{"formula": "monoclinic Nb2Te3", "sg": "C2/m", "case": "(0 1 0) surface, 3.6 Å thick film", "xc": "HSE", "calculated Eg (direct) [eV]": 0.714}
{"formula": "orthorhombic ordered Cs0.5Rb1.5TlCl5", "sg": "Pmm2", "xc": "r²SCAN", "remark": "doubtful", "reciprocal of the direction-averaged inverse hole effective mass [m_e]": 1.860}
{"formula": "Hf3SnN2", "sg": "P63/mmc", "case": "neutral Hf vacancy (3-fold site), 36-atom cell, from the pure elements", "xc": "vdW-DF3-opt2", "remark": "doubtful: it includes the strain energy of another functional's geometry", "E_form [eV]": 2.18}
{"formula": "HfCuZn", "sg": "P-62m", "xc": "GGA-PBEsol", "softest optical mode frequency at q = 0 (negative if unstable) [cm-1]": 95.47}
{"formula": "AlB6N7", "sg": "C2", "case": "neutral Al vacancy, 56-atom cell", "xc": "PBEsol+SOC", "cell spin magnetic moment [μB]": 2.999, "largest local magnetic moment (spin contribution) [μB]": 0.429, "magnitude of the largest atomic orbital magnetic moment [μB]": 0.000}
{"formula": "trigonal Ta2FeBa3O9", "sg": "P-3m1", "case": "V(O)[0] (next to 1 Fe and 1 Ta), 30-site supercell", "xc": "PBEsol+DMFT", "maximum PM-phase persistent d-shell moment [μB]": 3.848, "max. instantaneous d moment [μB]": 3.876}
{"formula": "monoclinic ordered Mg0.5Zn0.5Se0.25Te0.75", "sg": "Pm", "case": "Bi(Se), 1 of 4 replaced", "xc": "HSE", "calculated largest energy gap near the Fermi level [eV]": 1.100, "calculated highest occupied to lowest unoccupied eigenvalue gap [eV]": 0.000}
{"formula": "H8N2ClF", "sg": "F-43m", "xc": "rVV10", "CBM effective mass [m_e]": 0.44}
{"formula": "orthorhombic NbHf3VC5", "sg": "Imm2", "xc": "PET-MAD-S 1.6 (machine-learned potential)", "cell volume per atom [Å^3/atom]": 11.5}
{"formula": "monoclinic Cd3O2Cl2", "sg": "P21/c", "case": "(0 0 1) surface, 6.0 Å thick film", "xc": "HSE", "conduction band minimum below the vacuum level [eV]": 4.40}
{"formula": "Sr4ZnIn", "sg": "P4/mmm", "xc": "GGA-PBEsol", "ΔHf [eV per atom]": -0.22}
{"formula": "orthorhombic ZnFr2Se2", "sg": "Ibam", "xc": "B1WC", "calculated largest energy gap near the Fermi level [eV]": 2.611, "calculated highest occupied to lowest unoccupied eigenvalue gap [eV]": 2.611}
{"formula": "rhombohedral CrAuTe2", "sg": "R-3m", "case": "(11-20) surface, 7.9 Å thick film", "xc": "HSE", "remark": "doubtful: it includes the strain energy of another functional's geometry", "E_surf [J m⁻²]": 0.44}
{"formula": "VWMoGe6", "sg": "Fmm2", "case": "(100) surface, 9.3 Å film", "xc": "MS0", "net spin moment [μ_B/atom]": 0.26}
{"formula": "trigonal CrMoC", "sg": "P3m1", "case": "(11-20) surface, 7.3 Å thick film", "xc": "DFT-LDA", "DOS near EF (about ±0.2 eV) [states/eV per atom]": 0.945}
{"formula": "tetragonal CoCu2Sr2O2Se2", "sg": "I4/mmm", "case": "(1 0 0) surface, 3.9 Å thick film", "xc": "HSE", "DOS near EF (about ±0.2 eV) [states/eV per atom]": 0.185, "electron spin polarization in an energy window around EF [%]": -53.10, "largest local magnetic moment (spin contribution) [μB]": 2.425}
{"formula": "rhombohedral PtRu", "sg": "R-3m", "xc": "PET-OMat-S (machine-learned potential)", "ΔHf [eV per atom]": 0.08}
{"formula": "tetragonal AlLa2Mg", "sg": "P4/mmm", "xc": "rev-vdW-DF2", "DOS near EF (about ±0.4 eV) [states/eV per atom]": 0.885}
{"formula": "ZrHfO4", "sg": "I41/a", "xc": "GGA-PBEsol", "Voigt–Reuss–Hill shear modulus [GPa]": 76.01, "E_VRH [GPa]": 202.2, "stiffness matrix element C11 [GPa]": 487.7, "stiffness matrix element C12 [GPa]": 132.5, "stiffness matrix element C13 [GPa]": 67.89, "stiffness matrix element C33 [GPa]": 324.1}
{"formula": "RbNa2SbO4", "sg": "I-42m", "xc": "r²SCAN", "remark": "doubtful", "reciprocal of the direction-averaged inverse hole effective mass [m_e]": 3.483}
{"formula": "monoclinic In3Ag8", "sg": "C2/m", "case": "(1 0 0) surface, 9.0 Å thick film", "xc": "HSE", "work function φ [eV]": 4.02}
{"formula": "WMoCr", "sg": "P4/nmm", "case": "(100) surface, 6.1 Å film", "xc": "r²SCAN", "work function φ [eV]": 3.95}
{"formula": "hexagonal Ni2CoRu", "sg": "P-6m2", "case": "(11-20) surface, 5.1 Å thick film", "xc": "HISS", "calculated bandgap [eV]": 0.00}
{"formula": "body-centered cubic V", "case": "Ni(V), 1 of 32 replaced", "xc": "GGA-PBEsol", "DOS near EF (about ±0.4 eV) [states/eV per atom]": 1.507}